| compound | space group | system | method | remark | result |
|---|---|---|---|---|---|
| As₂Se₃ (arsenic(III) selenide) | C2/m, no. 12 | Tiᵢ | HSE06 hybrid DFT | the guest may have taken a host atom's site; this charge state isn't settled | distance from the Ti atom to its nearest neighbour, Se (charge +4) 2.47 Å; distance from the Ti atom to its nearest neighbour, Se (charge +3) 2.58 Å; distance from the Ti atom to its nearest neighbour, As (charge +2) 2.51 Å |
| titanium atom replacing tungsten next to a missing selenium atom in a free-standing 2H-WSe₂ monolayer | - | - | HSE06 hybrid DFT | such sites, shapes and spins missed their lab check | distance from the Ti atom to its nearest neighbour, Se (charge +1) 2.46 Å; Bader charge of the Ti atom (charge +1) 1.58 e; distance from the Ti atom to its nearest neighbour, Se (charge 0) 2.48 Å; Bader charge of the Ti atom (charge 0) 1.56 e; net spin moment (charge -1) 1 μB; distance from the Ti atom to its nearest neighbour, Se (charge -1) 2.49 Å |
| wurtzite CdSe | P63mc | Ti on Cd's site | r2SCAN+rVV10 | - | distance from the Ti atom to its nearest neighbour, Se (charge 0) 2.57 Å; displacement of the Ti atom from the lattice site (charge 0) 0.03 Å |
| zinc-blende ZnSe | F-43m | interstitial Ti | HSE06 hybrid DFT | - | distance from the Ti atom to its nearest neighbour, Se (charge +3) 2.44 Å; distance from the Ti atom to its nearest neighbour, Zn (charge +2) 2.71 Å; distance from the Ti atom to its nearest neighbour, Zn (charge +1) 2.66 Å |
| alpha-germanium(II) selenide | Pnma, no. 62 | Ti_Ge | r2SCAN+rVV10 | - | distance from the Ti atom to its nearest neighbour, Se (charge +2) 2.38 Å; displacement of the Ti atom from the lattice site (charge +2) 0.73 Å; distance from the Ti atom to its nearest neighbour, Se (charge +1) 2.54 Å; displacement of the Ti atom from the lattice site (charge +1) 0.49 Å; distance from the Ti atom to its nearest neighbour, Se (charge 0) 2.62 Å; displacement of the Ti atom from the lattice site (charge 0) 0.63 Å |
| free-standing 2H-MoSe₂ monolayer with Ti at the Mo site | - | - | HSE06 hybrid DFT | such sites, shapes and spins missed their lab check | distance from the Ti atom to its nearest neighbour, Se (charge +1) 2.53 Å; Bader charge of the Ti atom (charge +1) 1.63 e; distance from the Ti atom to its nearest neighbour, Se (charge 0) 2.52 Å; Bader charge of the Ti atom (charge 0) 1.61 e; net spin moment (charge -1) 1 μB; distance from the Ti atom to its nearest neighbour, Se (charge -1) 2.49 Å |
| 1T-SnSe₂ (monolayer, free-standing), defect: Ti adatom | - | - | HSE06 hybrid DFT | the same atoms are lower as another defect; a carrier spreads over the cell; such sites, shapes and spins missed their lab check | distance from the Ti atom to its nearest neighbour, Se (charge 0) 2.37 Å; height of the Ti atom above the sheet's outer atomic plane (charge 0) 0.47 Å; Bader charge of the Ti atom (charge 0) 1.53 e |